Computed values

[optB88-vdW//rev-vdW-DF2] SiH3SiH2SiH2* decomposition to SiH3SiH2* + SiH2* on an Si-terminated MnP-type RhSi(011) slab with axes labelled so that b < a < c (remark: the same calculation in rev-vdW-DF2 missed its lab check; the saddle has no imaginary mode on a rigid slab): activation energy from the adsorbed reactant = 0.47 eV
[HISS] single H trapped at an O vacancy in amorphous In–Zn–O with an In:Zn cation ratio of 1:2, averaged over sites, Fermi level at EC, chemical potentials from ½O2 and ½H2 (remark: a learned potential made the glass; not checked against measurements; some of its traps are shallow in r2SCAN, and may ionise in a larger cell): formation energy in charge state -1 = 4.59 eV
[r2SCAN+rVV10] wurtzite ZnS, 180° domain wall, (21-30) wall plane, IDB*, kink density 1 per 2.5 cells, wall displacement via kink migration, εxx = εyy = -2% with z along the polar axis (remark: not checked against measurements): domain wall energy = 229.6 mJ/m², DW migration barrier (whole wall, one step) = 102.4 mJ/m², threshold field for barrier-free displacement of the whole domain wall at 0 K = 25 MV/cm, difference in polarization between the domains on either side of the wall = 136.1 μC/cm2
[PBEsol] orthorhombic Ba3Pb5 (space group Cmcm, orthorhombic), r2SCAN-relaxed structure, b < a < c: ballistic-limit conductance per cross-sectional area, current crossing the (111) plane = 0.195 ×10¹⁵ S/m²
[r2SCAN ΔSCF on r2SCAN+rVV10 geometries] bare TiO2 rutile (110) surface, Hf atom (in Cl3Hf; bonded to 3 Cl, and to 3 O of the surface) of the adsorbed product of the step HfCl4 → HfCl3* + Cl*, surface coverage 0.87 nm⁻² (remark: its lab check passed, but had no case like this; its calibration, in a metal, may not carry over; the product may have lower forms; less sure for a transition metal in a compound): Hf 4f7/2 XPS peak position on a binding-energy scale zeroed at the adsorbate-free surface's vacuum level and calibrated with one measured line = 22.56 eV
[harmonic transition-state theory on r2SCAN+rVV10//rev-vdW-DF2] reaction MoCp(CO)2(NO)* → MoCp(CO)(NO)* + CO* on Mo(110) precovered with 11.4 H per nm², 1.75 nm² surface supercell (remark: the same calculation in rev-vdW-DF2 missed its lab check on clean surfaces' barriers; the barrier may be too high, as the path starts above the reactants' lowest state; may be too fast, as any rise to the separated fragments isn't counted): log10 of the unblocked reaction probability per gas-surface encounter at 300 °C (no blocking by the layer) = 0.0
[HSE06 on r2SCAN+rVV10 geometries] freestanding Hf0.5Zr0.5O2 membrane with (001) faces and 6 cation layers, derived from the polar oIII polymorph (Pca2_1), [001] polar axis, layer-by-layer Hf/Zr ordering, HCl adsorption on both faces (1 per face per 26 Å²), faces assigned by as-cut polarity (remark: not checked against measurements): ΔE_bulk of the parent phase relative to the m-phase (P21/c) = 67.1 meV per cation
[r2SCAN+rVV10] AbA CaC-stacked van der Waals heterostructure of monolayer MoSSe (Se-Mo-S, Se side down) on monolayer MoSe2, stacking notation starts at the bottom, capitals mark anions, common in-plane lattice imposed on the layers (remark: not checked against measurements): VB edge position at Γ relative to E_vac on the upper side = -6.021 eV, wavefunction weight on layer 1 from the bottom at the valence band edge Ev = 23 %, wavefunction weight on layer 2 from the bottom at the valence band edge Ev = 77 %, K-valley conduction band edge Ec relative to the vacuum level on the upper side = -4.720 eV, share of the CBM partial charge density in layer 1 from the bottom = 0.00 %, share of the CBM partial charge density in layer 2 from the bottom = 100 %
[r2SCAN+rVV10] yttrium and tantalum co-doped Hf0.5Zr0.5O2, monoclinic P21/c polymorph, 6.25% and 6.25% of cation sites respectively, epitaxial constraint: polar phase (001), biaxial strain +2%, orientation of lowest energy for this phase, 1 SQS, Hf14Zr14Y2Ta2O64 (remark: not checked against measurements): shortest lattice parameter of the pseudocubic cell = 5.143 Å, intermediate pseudo-cubic cell parameter = 5.151 Å, maximum pseudocubic lattice parameter = 5.361 Å
[r2SCAN] densified a-SiO2 with one extra Zn atom, charge state q = +2, lowest-energy site per supercell, averaged over supercells (remark: this method missed its lab check; the glass is a bond-switching model): first-neighbour distance of the Zn atom = 1.93 Å
[r2SCAN] substitutional aluminum (Al_Ga) near the interface in an amorphous HfO2-on-InGaZnO4 stack, both layers amorphous, z = 6.4 Å into amorphous InGaZnO4, with z = 0 at interface 1 (remark: one site in one model; shallow levels aren't counted): thermodynamically stable charge state for all Fermi levels in the gap of amorphous InGaZnO4 = 0.00 e
[PBE0-D3(BJ)] the gas-phase reaction Cu(hfac)2(AsH3) → Cu(hfac)2 + AsH3, hfac: hexafluoroacetylacetonato: d(Cu-As) to the leaving ligand in the reactant = 2.951 Å, total WMBO to the leaving ligand = 0.09, k_rel (relaxed force constant) of the bond undergoing dissociation = 11 N/m, Bader charge of the leaving ligand in the reactant = 0.07 e, unrelaxed electronic dissociation energy = 32 kJ/mol
[harmonic transition-state theory on RPBE//rev-vdW-DF2] Si2Cl6* → SiCl2SiCl3* + Cl* on the Si-terminated (10-11) surface of hexagonal MoSi2 (remark: the reactant is unbound in this method, so this means little): log₁₀ of the forward rate constant kf (s⁻¹) at 200 °C = -0.1, log₁₀ of the forward rate constant kf (s⁻¹) at 300 °C = 2.0, log₁₀ of the forward rate constant kf (s⁻¹) at 400 °C = 3.5
[rev-vdW-DF2] SiI2CH3(ads) on TiSi2(021) (C49 structure, Si termination, a < c < b): net Bader charge of the adsorbate = -0.09 e, work function shift on adsorption at 1 adsorbate per 1.36 nm² = -0.21 eV, highest harmonic vibrational frequency of the adsorbate = 3033 cm^-1
[PBEsol on r2SCAN+rVV10 geometries] T-phase (P42/nmc) HfO2 (101) film with 6 layers of metal ions and vacuum on both sides, indexed on a 3.6 × 3.6 × 5.2 Å cell, bare, doped with 1 La for Hf and 1 interstitial H per 45 Å² cell, dopants in the second cation layer (remark: not checked against measurements; the doped film is only metastable): doping reaction energy (reactants: H2O and hexagonal La2O3, by-product: monoclinic HfO2) = -0.359 eV per La, dopant-induced shift in the vacuum-level step ΔE_vac (dopant side minus far side) = 0.07 eV
[ωB97M(2)//PBE0-D3(BJ)] gas-phase reaction ZrI4 + NH3 → ZrI3(NH2) + HI (remark: not checked against measurements): ΔH_rxn at 298 K = 73.3 kJ/mol
[rev-vdW-DF2] the reaction SiBrCH3* → SiCH3* + Br* on Si-terminated TiSi(210) (axes b < c < a) (remark: this method missed its lab check): activation energy from the adsorbed reactant = 0.16 eV
[DD-PBE0] nitrogen substituting for oxygen in amorphous Ga2O3, Ga–O bond distances of 1.82, 1.91 and 1.95 Å at this oxygen site before the defect is introduced (remark: a learned potential made the glass; not checked against measurements, and a related check on crystals missed; one site in one model): (+1/-1) level's depth below the conduction band minimum = 1.98 eV, (+1/-1) level relative to the valence band maximum = 2.99 eV
[optB88-vdW//rev-vdW-DF2] Ru(C6H6)(chd)* → Ru(C6H6)* + chd* on the Ru(0001) surface, chd: 1,3-cyclohexadiene (remark: this method puts whole depositions too far uphill): energy of reaction with all species adsorbed separately = -2.27 eV
[r2SCAN+rVV10] (2×1) phase of Cl-covered Si(001), reaction SiH4(g) + Cl* → H* + SiH3Cl(g) (exchange with a surface group; the two bonds swap partners) at a surface Si atom, surface cell area 2.36 nm²: transition-state interatomic distance of the H–Si bond made in the reaction = 1.62 Å, transition-state interatomic distance of the Si–Cl bond made in the reaction = 2.46 Å, transition-state interatomic distance of the H–Si bond broken in the reaction = 1.71 Å, transition-state interatomic distance of the Si–Cl bond broken in the reaction = 2.42 Å, lower bound on the size of the imaginary frequency along the reaction coordinate at the TS = 319 cm^-1
[r2SCAN] alpha-BeO, oxygen vacancy complexed with a nitrogen atom occupying an oxygen lattice site, in the most stable geometry along its diffusion pathway (remark: a rival form or path lies close; not checked against measurements): lowest principal value of the force dipole tensor at defect charge q = +1, Fermi level at the top of the valence band (positive when it dilates the crystal) = 7.7 eV, intermediate principal value of the elastic dipole tensor (positive = expansive) for charge state +1, Fermi level at the VBM = 7.9 eV, maximum eigenvalue of the elastic dipole tensor Pij for q = +1 and EF = E_VBM (positive = expansive) = 12.5 eV
[PBEsol on rescaled r2SCAN geometries] IrSi (space group Pnma), N trapped at a vacancy of Si, N next to 4 Ir, host Ir displaced off the lattice sites, including the vacancy's formation, N taken from NH3 with release of H2, removed Si referred to the pure element (remark: not checked against measurements): E_sol (no ZPE) = 5.37 eV, ZPE-corrected solution energy (ZPE from r2SCAN) = 4.96 eV
[B2GP-PLYP-D3(BJ)//ωB97X-D3(BJ)] the gas-phase ion-pair formation e⁻ + Mn(EtCp) → Mn⁺ + EtCp⁻ + e⁻ (remark: not checked against measurements): thermodynamic threshold (T = 0 K) = 7.91 eV
[PBEsol] wurtzite Zn0.67Mg0.33O doped with Na on 4.17% of cation sites and charge-compensated by vacancies on 2.08% of the O sites, zero pressure, one Zn30Mg16Na2O47 SQS (remark: not checked against measurements): stiffened longitudinal acoustic velocity along c = 6.47 km/s